{"formula": "Ca5Al2Sb6", "sg": "Pbam", "xc": "r²SCAN+rVV10", "energy spacing of the two uppermost valence bands [eV]": 0.00}
{"formula": "NiCoFe4", "sg": "C2/m", "xc": "r²SCAN", "C11 [GPa]": 266, "C12 [GPa]": 163, "C13 [GPa]": 119, "C22 [GPa]": 224, "C23 [GPa]": 181, "C33 [GPa]": 268}
{"formula": "CrPb2NaCl8", "sg": "P2/m", "xc": "r²SCAN+U+rVV10", "E_hull [meV per atom]": 75, "crystallographic density Dx [g/cm^3]": 3.99, "energy of formation including the spin-orbit interaction [eV atom⁻¹]": -1.393}
{"formula": "antifluorite K2Te", "xc": "r²SCAN+rVV10 shifted to the HSE06 gap", "energy at which direct absorption first reaches 10 per micrometre [eV]": 3.70, "absorption coefficient at 589 nm from direct transitions [per μm]": 0.00, "ideal solar conversion efficiency of a 0.5 micron thick PV cell without phonon-assisted absorption [%]": 3.8}
{"formula": "LaPd8", "sg": "I4/mmm", "xc": "r²SCAN", "C11 [GPa]": 208, "C12 [GPa]": 99.6, "C13 [GPa]": 131, "C33 [GPa]": 171, "C44 [GPa]": 55.8, "C66 [GPa]": 15.1}
{"formula": "KPbAcCl6", "sg": "P42nm", "xc": "r²SCAN+rVV10", "E_hull [meV per atom]": 128, "energy of cohesion [eV atom⁻¹]": 3.96, "crystallographic density Dx [g/cm^3]": 3.61, "energy of formation including the spin-orbit interaction [eV atom⁻¹]": -2.171}
{"formula": "Al7Hf", "sg": "Fm-3m", "xc": "r²SCAN", "absorptive part of the interband relative permittivity at 3 eV": 17, "absorptive part of the interband relative permittivity at 5 eV": 6.7}
{"formula": "PbIn2AgBa", "sg": "I4mm", "xc": "r²SCAN", "absorptive part of the interband relative permittivity at 0.5 eV": 73, "absorptive part of the interband relative permittivity at 0.75 eV": 25, "absorptive part of the interband relative permittivity at 1 eV": 21, "absorptive part of the interband relative permittivity at 1.25 eV": 25, "absorptive part of the interband relative permittivity at 1.5 eV": 32, "absorptive part of the interband relative permittivity at 2 eV": 22}
{"formula": "K3ScTe3", "sg": "C2/m", "xc": "r²SCAN+rVV10", "average QTAIM atomic volume of K [Å3]": 24.2, "average QTAIM atomic volume of Sc [Å3]": 13.3, "average QTAIM atomic volume of Te [Å3]": 63.7}
{"formula": "Ga3ZnSb4", "sg": "I-42m", "xc": "r²SCAN+rVV10", "atomic volume [Å³ per atom]": 28.1}
{"formula": "Zn2Ni3Sr2", "sg": "C2/m", "xc": "r²SCAN", "resistivity–mean free path product along the worst axis [×10⁻¹⁶ Ω m²]": 32.8}
{"formula": "AgTe2O6", "sg": "P-31m", "xc": "r²SCAN", "O NQCC (absolute value) [MHz]": 7.99, "highest zero-field quadrupole resonance frequency of the O nuclei [MHz]": 2.21}
{"formula": "Co3FeNb2", "sg": "P6_3/mmc", "xc": "r²SCAN", "shortest Fe–Co distance [angstrom]": 2.39, "shortest Nb–Co distance [angstrom]": 2.70}
{"formula": "Zr4BiSbAs2", "sg": "P-6m2", "xc": "r²SCAN", "E_f [eV atom⁻¹]": -1.05}
{"formula": "La2SF4", "sg": "P4_2/mnm", "xc": "r²SCAN", "me* (∥ ab) [m_e]": 6.2, "electron effective mass me* along the c direction [m_e]": 1.4}
{"formula": "Pd4Y3Si4", "sg": "Immm", "xc": "r²SCAN", "atomic volume [Å³ per atom]": 18.6}
{"formula": "CsCaCrCl6", "sg": "P312", "xc": "r²SCAN+U+rVV10", "EFG Vzz (Cs) [×10²¹ V/m²]": -6.84, "(Vxx − Vyy)/Vzz at the Cs site": 0.00, "Cs NQCC (absolute value) [MHz]": 0.567, "highest zero-field quadrupole resonance frequency of the Cs nuclei [MHz]": 0.122, "EFG Vzz (Ca) [×10²¹ V/m²]": 1.42, "(Vxx − Vyy)/Vzz at the Ca site": 0.00}
{"formula": "RbKUCl6", "sg": "P-31c", "xc": "r²SCAN+U", "total magnetic moment per atom [μ_B/atom]": 0.22}
{"formula": "VMn3S6", "sg": "R3", "xc": "r²SCAN", "E_f [eV atom⁻¹]": -0.96}
{"formula": "SnAlTi2", "sg": "I-4m2", "xc": "r²SCAN", "CIELAB lightness L*": 76, "a* value": 0.00, "colour coordinate b*": 4, "colour coordinate C* (CIELAB)": 4}
{"formula": "C7H6N6O6", "sg": "P-1", "xc": "HSE", "calculated energy band gap [eV]": 2.71}
{"formula": "C26H22CuN4O10", "sg": "P-1", "xc": "r²SCAN+rVV10", "volume magnetization μ0M [T]": 0.019}
{"formula": "Mo2Cs3O6F3", "sg": "P6_3/mmc", "xc": "r²SCAN shifted to the HSE06 gap", "n(E ⊥ c) at 589 nm": 1.87, "RI at 589 nm (along c)": 1.65}
{"formula": "Sc5Ru3", "sg": "P4/mmm", "xc": "r²SCAN", "CIELAB lightness L*": 73, "a* value": 5, "colour coordinate b*": 5, "colour coordinate C* (CIELAB)": 7}
{"formula": "TlHCO2", "sg": "Pnna", "xc": "r²SCAN", "shortest H–C distance [angstrom]": 1.11, "shortest C–O distance [angstrom]": 1.26, "shortest Tl–O distance [angstrom]": 2.59}
{"formula": "CuNiMg2Ge2", "sg": "Ibam", "xc": "r²SCAN", "absorptive part of the interband relative permittivity at 3 eV": 14, "absorptive part of the interband relative permittivity at 5 eV": 8.5}
{"formula": "BaCu3Ga2", "sg": "Cmcm", "xc": "r²SCAN", "E_f [eV atom⁻¹]": -0.25}
{"formula": "Ga2Ru3Zr2", "sg": "C2/m", "xc": "r²SCAN", "electron occupation of the 4p subshell per gallium atom": 2.2, "normalized first moment of the occupied Ga 4p projected density of states about EF [eV]": -3.41}
{"formula": "MnCoCuO4", "sg": "P4_122", "xc": "r²SCAN+U", "E_hull [meV per atom]": 40, "crystallographic density Dx [g/cm^3]": 5.89}
{"formula": "Cr4AlCuS8", "sg": "F-43m", "xc": "r²SCAN", "Al NQCC (absolute value) [MHz]": 0.340, "highest zero-field quadrupole resonance frequency of the Al nuclei [MHz]": 0.102, "EFG Vzz (Cr) [×10²¹ V/m²]": -0.44, "(Vxx − Vyy)/Vzz at the Cr site": 0.42, "Cr NQCC (absolute value) [MHz]": 1.59, "highest zero-field quadrupole resonance frequency of the Cr nuclei [MHz]": 0.819}
{"formula": "Sn2In6Pd", "sg": "Amm2", "xc": "r²SCAN", "real part ε1 of the complex permittivity for 633 nm light": -32, "dielectric loss factor ε″ at 633 nm wavelength": 25}
{"formula": "C16H20CuMo6N6O22", "sg": "P-1", "xc": "r²SCAN+rVV10", "EFG Vzz (Cu) [×10²¹ V/m²]": -19.1, "(Vxx − Vyy)/Vzz at the Cu site": 0.70, "Cu NQCC (absolute value) [MHz]": 102, "highest zero-field quadrupole resonance frequency of the Cu nuclei [MHz]": 54.8}